Within LAK on r2SCAN geometries, an O atom (bonded to 2 In and 1 Ga; 2.91 Å from the defect) at an O vacancy with one H 2.2 Å away (charge -1; as H on metal; the missing O was bonded to 2 In and 2 Ga; the metals nearest to the vacant site are In at 1.5 Å, Zn at 1.7 Å, In at 2.3 Å, Ga at 2.8 Å and Ga at 3.7 Å) in amorphous In-Ga-Zn oxide (In:Ga:Zn = 4:2:3) (remark: such values missed their lab check; a learned potential made the glass; metals trap two of the electrons, and in HSE06 such forms are almost never as stable as charge +1) is found to have an oxygen-17 quadrupolar coupling C_Q of 4.47 MHz. A silicon-for-aluminum substitution paired with a calcium-for-aluminum substitution (SiAl–CaAl) in alpha-aluminum oxide (R-3c, rhombohedral) (charge -1, spin 1/2, about C1 symmetry, nucleus: O with 1 Si at 1.75 Å and 3 Al at 1.87 to 2.15 Å, 1.75 Å from the atom with the most spin) was studied in HSE06 (remark: this charge is never the stable one), where its l = 1 component of the spin population in the atom's PAW sphere equals 0.035 electrons. A chromium-for-niobium substitution (CrNb) in B-niobium(V) oxide was studied in DD-RSH-CAM (remark: a further charge may be stable; this method missed its lab check), where its q_min (lowest stable charge state) equals -2 e. the product complex of the gas-phase protolysis MnCp2 + CH3C(O)OH → Mn(CH3C(O)O)Cp + CpH (sextet) was studied in ωB97M-V//ωB97X-D3(BJ) (remark: not checked against measurements; a ground state's spin is unsure), where its ΔH(298 K) relative to separated reactants equals -75.5 kJ mol⁻¹. Within RPBE//rev-vdW-DF2, an adlayer of Me-amd on Al/Cu-terminated θ-CuAl2(101) (1.88 nm² cell, Me-amd: N,N'-dimethylacetamidinate) (remark: not checked against measurements; the surface itself rearranges) is found to have an adlayer formation energy per adsorbate at 1.6 nm⁻², from CH4(g), NH3(g) and H2(g) of 4.76 eV, an adlayer formation energy per adsorbate at 3.7 nm⁻², from CH4(g), NH3(g) and H2(g) of 5.63 eV and an adlayer formation energy per adsorbate at 4.3 nm⁻², from CH4(g), NH3(g) and H2(g) of 6.08 eV. rearranged bare monoclinic ZrO2(001) after replacement of 2.8 O/nm² with 2 Br each (surface unit cell of 1.07 nm²) was studied in rev-vdW-DF2//r2SCAN+rVV10 (remark: a rebuilt layer, which a real surface needn't reach), where its change in vacuum level on surface modification, aligned to the potential in the slab interior equals 0.21 eV. A surface Ti atom (bonded to 4 O, and to 2 F of the adsorbate; 1.6 Å below the adsorbate-free surface's top heavy atom) beside reacted NF3 (split into NO (with O from the slab, with no bond to the surface) and 3 × F (on Ti)) on hydroxylated (001) face of anatase-phase TiO2 bearing 4.7 terminal OH groups per square nanometer (surface coverage 0.78 nm⁻²) was studied in HSE06 ΔSCF on r2SCAN+rVV10 geometries (remark: its lab check passed, but had no case like this; the real surface's full reconstruction is left out; its calibration, in a metal, may not carry over; other products may be lower; less sure for a transition metal in a compound), where its Ti 2p3/2 BE (vs. E_vac of the adsorbate-free surface, one-point calibration to experiment) equals 463.96 eV. conversion of surface-bound cyclo[C(CHC)CH(O)CHCHCH] to cyclo[C(CHC)CH(O)CHCCH] by O adatoms, with OH* as co-product, on Rh(100) was studied in harmonic transition-state theory on r2SCAN+rVV10//rev-vdW-DF2 (remark: the same calculation in rev-vdW-DF2 missed its lab check on barriers), where its log10 of the forward rate coefficient in s⁻¹ per surface site at 200 °C, for unit coverages of the reactants equals -2.0, its log10 of the forward rate coefficient in s⁻¹ per surface site at 300 °C, for unit coverages of the reactants equals 0.6, its log10 of the forward rate coefficient in s⁻¹ per surface site at 400 °C, for unit coverages of the reactants equals 2.4 and its log₁₀(k_−1/s⁻¹), reverse step, per site with θ = 1 for each reacting adsorbate, T = 300 °C equals 4.7. Within B3LYP-D4/C-PCM with no outer waters, aqueous-phase [NbO(H3SiO4)2(OH)(H2O)2] (distorted octahedral, singlet, ligand bound by 2 O, protonated at O ×6; ligand, in any protonation state: silicate) is found to have a harmonic frequency of the highest-energy normal mode of 3845 cm⁻¹. Within r2SCAN, Pt impurity in cubic W (tungsten) (Pm-3n, cubic) (remark: this method missed its lab check on differences between solutes) is found to have an activation energy for vacancy-mediated diffusion at equilibrium, referenced to the most stable site of 6.99 eV. Oxygen in an interstitial position paired with a scandium-for-silicon substitution (O_i–Sc_Si) in 4H-silicon carbide (P6_3mc, hexagonal) (4H polytype, charge -3, Cs symmetry, atom: the defect's O, with 3 Si and 1 Sc as neighbours) was studied in HSE06 at r2SCAN's lattice, where its highest single-atom vibrational wavenumber with all other atoms frozen equals 671 cm⁻¹. the product complex of the gas-phase protolysis Rh(hfac)(CO)2 + HI → RhI(CO)2 + Hhfac (singlet; Hhfac: hexafluoroacetylacetone (enol), hfac: hexafluoroacetylacetonate) was studied in ωB97X-D3(BJ), where its length of the Rh–O bond that is cleaved in the reaction equals 2.14 Å, its Mayer bond order (MBO) of the Rh–O bond cleaved during the reaction equals 0.16, its length of the H–I bond that is cleaved in the reaction equals 2.72 Å, its Mayer bond order (MBO) of the H–I bond cleaved during the reaction equals 0.10, its rhodium–iodine distance for the bond that the reaction forms equals 2.61 Å and its bond order (Mayer) of the Rh–I bond formed on going from reactants to products equals 0.72.